Computed values

the gas-phase proton-transfer reaction Ta(CH3)Cl4 + HCl → TaCl5 + CH4 was studied in ωB97M-V//ωB97X-D3(BJ) (remark: this method missed its lab check on transition metals' reaction enthalpies), where its ΔrH(298 K) equals -126.6 kJ mol⁻¹, its ΔrG(100 °C, 1 bar) equals -118.7 kJ mol⁻¹, its ΔrG(200 °C, 1 bar) equals -116.5 kJ mol⁻¹, its ΔrG(300 °C, 1 bar) equals -114.1 kJ mol⁻¹ and its ΔrG(400 °C, 1 bar) equals -111.5 kJ mol⁻¹.
the gas-phase proton-transfer reaction RhH(CO)4 + CH3CH2OH → Rh(CH3CH2O)(CO)4 + H2 was studied in ωB97M-V//ωB97X-D3(BJ) (remark: this method missed its lab check on transition metals' reaction enthalpies), where its ΔrH(298 K) equals 100.0 kJ mol⁻¹, its ΔrG(100 °C, 1 bar) equals 115.2 kJ mol⁻¹, its ΔrG(200 °C, 1 bar) equals 119.7 kJ mol⁻¹, its ΔrG(300 °C, 1 bar) equals 124.0 kJ mol⁻¹ and its ΔrG(400 °C, 1 bar) equals 128.2 kJ mol⁻¹.
the gas-phase oxidative addition Ir(EtCp)(CO) + Si2H6 → Ir(EtCp)(SiH3)2(CO) was studied in PBE0-D3(BJ)//ωB97X-D3(BJ) (remark: the same calculation in ωB97M-V missed its lab check on transition metals' reaction enthalpies; strong spin-orbit coupling is left out), where its ΔrH(298 K) equals -347.0 kJ mol⁻¹.
Within CCSD(T)//ωB97X-D3(BJ), gas-phase ligand exchange between WH(CH3)5 and BH3 to form WH2(CH3)4 and BH2CH3 (remark: not checked against measurements) is found to have a ΔrH(298 K) of -56.3 kJ mol⁻¹.